DFT results

1. Cu2Mo (I4/mmm, tetragonal): HSE06 hybrid DFT (remark: doubtful: it includes the strain energy of another functional's geometry) E_form 0.28 eV atom⁻¹
2. Bi2Sc3VZr3 (P-62m, hexagonal): PET-OMat-S (machine-learned potential) E_form -0.22 eV atom⁻¹
3. Cd2Hg2SeTe3 (R-3m, rhombohedral): PET-MAD-S 1.6 (machine-learned potential) E_form -0.24 eV atom⁻¹
4. In2MgP2 (P6_3/mmc, hexagonal): PET-OMAD-S (machine-learned potential) E_form -0.28 eV atom⁻¹